Calculated properties

Crystal	Symmetry	System	Functional	Remark	Result
BrF2Rb	P6_3/mmc	+0.75% shear deformation between [0001] and [1-100]	GGA-PBEsol	without LO-TO splitting	highest Γ-point phonon frequency 507 cm⁻¹
Ba2P	I4_1/amd	-	GGA-PBEsol	-	resistivity–mean free path product in the basal plane 33.74 10⁻¹⁶ Ω m²; bulk resistivity × MFP, c direction 51.08 10⁻¹⁶ Ω m²; polycrystalline Poisson's ratio ν (Hill average) 0.252; longitudinal sound speed in the polycrystalline material 2.961 km/s; S-wave velocity of the polycrystalline material 1.706 km/s; elastic Debye temperature θD 157.4 K